{"formula": "GeBiSbTe4", "sg": "R3m", "xc": "DFT-HSE06", "remark": "doubtful: the step to a band edge, which was taken from another method's bands, may not hold here", "calculated smallest direct gap [eV]": 0.486, "lab value": "GeBiSbTe4 (trigonal, R-3m): band gap 0.2 eV"}
{"formula": "ZnAl2P2I2", "sg": "Fmm2", "case": "two-dimensional (2D) nanosheet, thickness 1 layer", "xc": "DFT-HSE06", "calculated smallest direct gap [eV]": 2.697}
{"formula": "InAlS3", "sg": "Cm", "case": "two-dimensional (2D) nanosheet, thickness 1 layer", "xc": "DFT-HSE06", "calculated smallest direct gap [eV]": 2.913}
{"formula": "Th2CeO6", "sg": "Immm", "case": "(001) surface plane, 17.5 Å thick layer", "xc": "DFT-r2SCAN", "calculated smallest direct gap [eV]": 1.959}